## GeSi2N4 (P21/m), (100) biaxial strain, ε∥ = +1%, ε⊥ = 0
PBE0@PBE results
calculated minimum vertical band gap: 5.664 eV

## MgTiO3 (P4mm)
PBEsol0 results
calculated minimum vertical band gap: 5.727 eV
experimental value: MgTiO3 (R-3): band gap 3.7 eV (298 K)